Simulation summary

MgGeBi2 [I-42d, tetragonal] was studied in DFT (PBEsol), where its bulk modulus equals 36 GPa.

KZnSH [R-3m] was studied in DFT (PBEsol), where its bulk modulus equals 39 GPa.

Ag4Pt3Pd [C222, orthorhombic] was studied in DFT (PBEsol), where its bulk modulus equals 184 GPa.

Within DFT (PBEsol), ordered Ga0.4Al0.6Sb [Imm2, orthorhombic] is found to have a bulk modulus of 53 GPa.

Within SevenNet-0 (machine-learned potential), Cd5PbTe6 [R3, rhombohedral] is found to have a bulk modulus of 33 GPa.

Within PET-MAD-S 1.6 (machine-learned potential), InBAl6N8 [P3m1] is found to have a bulk modulus of 193 GPa.

Mg2SCl2 [R-3m, rhombohedral] was studied in DFT (LDA), where its bulk modulus equals 42 GPa.

CuLaSeTe [R-3m, rhombohedral] was studied in SevenNet-l3i5 (machine-learned potential), where its bulk modulus equals 50 GPa.

KCdSbI5Br [P1] was studied in DFT (PBEsol), where its bulk modulus equals 10 GPa.

Within PET-OMAD-S (machine-learned potential), CdBeSi2As4 [I-4, tetragonal] is found to have a bulk modulus of 71 GPa.

Within MACE-MPA-0 (machine-learned potential), CuW2Ta2 [I4/mmm, tetragonal] is found to have a bulk modulus of 231 GPa.

HfPd2Cu [P4/mmm] was studied in DFT (r2SCAN), where its bulk modulus equals 176 GPa.

Within DFT (PBEsol), InMg2 [Immm, orthorhombic] is found to have a bulk modulus of 44 GPa.

Within Stillinger-Weber (force field), Cd2Hg2S3Se [Pmm2] is found to have a bulk modulus of 61 GPa.

ordered In0.2Ga0.8As [R3m, rhombohedral] was studied in PET-MAD-S 1.6+D3(BJ) (machine-learned potential), where its bulk modulus equals 63 GPa.

Al2In2NSb3 [P-4m2, tetragonal] was studied in DFT (PBEsol), where its bulk modulus equals 60 GPa.

Cd3SSeTe [P3m1, trigonal] was studied in PET-OMat-S (machine-learned potential), where its bulk modulus equals 42 GPa.

In3Al3SbAs5 [Cm, monoclinic] was studied in MACE-MPA-0 (machine-learned potential), where its bulk modulus equals 45 GPa.

IrAl2 [P-62m] was studied in DFT (PBEsol), where its bulk modulus equals 183 GPa.

Within SevenNet-0 (machine-learned potential), Rb2Li2PtO4 [C2/m] is found to have a bulk modulus of 69 GPa.

Within DFT (PBEsol), In3PdIrTi3 [P-6, hexagonal] is found to have a bulk modulus of 134 GPa.

Ir3NbSi4 [R3, rhombohedral] was studied in MACE-MPA-0 (machine-learned potential), where its bulk modulus equals 212 GPa.

Cd2Mg2Se3S [Imm2, orthorhombic] was studied in PET-OMAD-S (machine-learned potential), where its bulk modulus equals 68 GPa.

Within hybrid DFT (HSE06), Nb2SrSi2C [P4/mmm, tetragonal] is found to have a bulk modulus of 140 GPa.

NbHf2Te6 [P-31m, trigonal] was studied in rVV10, where its bulk modulus equals 32 GPa.

InGe2Sb [I-42d, tetragonal] was studied in DFT (PBEsol), where its bulk modulus equals 49 GPa.

Within EAM (force field), W4TaAl [Cmmm, orthorhombic] is found to have a bulk modulus of 218 GPa.

Cd2Sn2SeTe3 [Pm, monoclinic] was studied in SevenNet-0 (machine-learned potential), where its bulk modulus equals 25 GPa.

Ta2PtS3Se3 [P3m1, trigonal] was studied in rVV10, where its bulk modulus equals 44 GPa.

Within PET-MAD-S 1.6 (machine-learned potential), TlSiP [R3m, rhombohedral] is found to have a bulk modulus of 64 GPa.

Within DFT (PBEsol), tantalum monoarsenide [I41md, tetragonal] (under an applied pressure of 12 GPa) is found to have a bulk modulus of 242 GPa.

Within PET-MAD-S 1.6+D3(BJ) (machine-learned potential), BiSbSe3 [P2/m, monoclinic] is found to have a bulk modulus of 36 GPa.